Computed values

1. AuAlS2 [P63/mmc]: r2SCAN 11 component of the elastic stiffness tensor in Voigt notation 122 GPa, 12 component of the elastic stiffness tensor in Voigt notation 39.9 GPa, 13 component of the elastic stiffness tensor in Voigt notation 51.5 GPa, 33 component of the elastic stiffness tensor in Voigt notation 349 GPa, 44 component of the elastic stiffness tensor in Voigt notation 13.4 GPa
2. Rh3Pd2Pt3 [C2/m]: r2SCAN g(EF) 1.51 per eV per atom
3. LiCrMo2O8 [P-1]: r2SCAN+U average QTAIM charge of Li 0.92 e, average QTAIM charge of Cr 1.96 e, average QTAIM charge of Mo 2.80 e, average QTAIM charge of O -1.06 e
4. Ba6BiSe2At3 [C2/m]: r2SCAN+rVV10 average QTAIM charge of Ba 1.27 e, average QTAIM charge of Bi -1.88 e, average QTAIM charge of Se -1.55 e, average QTAIM charge of At -0.89 e